{"formula": "polar orthorhombic Hf0.5Zr0.5O2(111) thin film (space group Pca2_1) with platinum (111) top and bottom electrodes shorted together", "case": "6 cation planes thick, ordered alloy, fcc Pt strained to fit the film, abrupt single-domain model, polarization counted from cubic fluorite, with Nb in place of all the outermost cations and 1/2 O added for each outermost cation at its top interface", "xc": "PBEsol on r2SCAN+rVV10 geometries", "remark": "not checked against measurements; an electrode reconstructed", "energy difference between the polarities (polarized up minus down) [J/m²]": 0.08}
{"formula": "shorted metal-ferroelectric-metal structure of Pca2_1 Hf0.5Zr0.5O2(001) with Ti-terminated TiN(111) as top and bottom electrodes", "case": "8 cation planes thick, ordered alloy, rock-salt TiN strained to fit the film, abrupt single-domain model, polarization counted from cubic fluorite, with Ta in place of all the outermost cations and 1/2 O added for each outermost cation at its top interface", "xc": "spin-polarized r2SCAN+rVV10 on geometries relaxed without spin", "remark": "not checked against measurements", "energy difference between the polarities (polarized up minus down) [J/m²]": -0.55}
{"formula": "a shorted capacitor of polar (Pca21) ZrO2 (001) on Ti-ended TiN(111) and under Mo(110)", "case": "8 cation planes thick, rock-salt TiN and bcc Mo strained to fit the film, abrupt single-domain model, polarization counted from cubic fluorite", "xc": "RPBE on r2SCAN+rVV10 geometries", "remark": "not checked against measurements", "energy difference between the polarities (polarized up minus down) [J/m²]": -0.69}
{"formula": "a shorted capacitor of wurtzite Al0.67Sc0.33N (0001) between Mo(110) electrodes", "case": "8 cation planes thick, ordered alloy with zigzag chains of the rarer cation, bcc Mo strained to fit the film, single domain, with Mg in place of all the outermost cations at its top interface", "xc": "spin-polarized r2SCAN+rVV10 on geometries relaxed without spin", "remark": "not checked against measurements; an interface reacted", "energy difference between the polarities (polarized up minus down) [J/m²]": 0.98}
{"formula": "wurtzite AlN(0001) capacitor with short-circuited Pt(111) electrodes", "case": "8 cation planes thick, fcc Pt strained to fit the film, abrupt single-domain model, with 1 N added for each outermost cation at its top interface", "xc": "PBEsol with a finer k-mesh on r2SCAN+rVV10 geometries", "remark": "not checked against measurements; an electrode reconstructed", "energy difference between the polarities (polarized up minus down) [J/m²]": -0.60}
{"formula": "a shorted capacitor of polar (Pca21) Hf0.5Zr0.5O2 (001) between O-ended RuO2(100) electrodes", "case": "8 cation planes thick, ordered alloy, rutile RuO2 strained to fit the film, abrupt single-domain model, polarization counted from cubic fluorite, with 1/2 N added for each outermost cation at its top interface", "xc": "spin-polarized r2SCAN+rVV10 on geometries relaxed without spin", "remark": "not checked against measurements; an energy is sensitive to spin", "energy difference between the polarities (polarized up minus down) [J/m²]": -0.64}
{"formula": "short-circuited TiN(111)/Al0.67Sc0.33N(0001)/TiN(111) capacitor with a wurtzite film and Ti-terminated electrodes", "case": "8 cation planes thick, ordered alloy with zigzag chains of the rarer cation, rock-salt TiN strained to fit the film, abrupt single-domain model, with Sc in place of all the outermost cations at its top interface", "xc": "PBEsol with a finer k-mesh on r2SCAN+rVV10 geometries", "remark": "not checked against measurements; the electrode is strained by up to 5.6%", "energy difference between the polarities (polarized up minus down) [J/m²]": 0.47}
{"formula": "a shorted capacitor of tetragonal (P4mm) PbZr0.5Ti0.5O3 (001) between TiN(001) electrodes", "case": "16 cation planes thick, ending in (Zr,Ti)O2 below and PbO above, ordered alloy, rock-salt TiN strained to fit the film, abrupt single-domain model", "xc": "spin-polarized r2SCAN+rVV10 on geometries relaxed without spin", "remark": "not checked against measurements; the electrode is strained by up to 5.5%", "energy difference between the polarities (polarized up minus down) [J/m²]": 0.62}
{"formula": "tetragonal (P4mm) PbZr0.5Ti0.5O3(001) sandwiched between short-circuited Al(001) electrodes", "case": "16 cation planes thick, ending in (Zr,Ti)O2 below and PbO above, ordered alloy, fcc Al strained to fit the film, abrupt single-domain model", "xc": "PBEsol on r2SCAN+rVV10 geometries", "remark": "not checked against measurements; an electrode reconstructed", "energy difference between the polarities (polarized up minus down) [J/m²]": -0.97}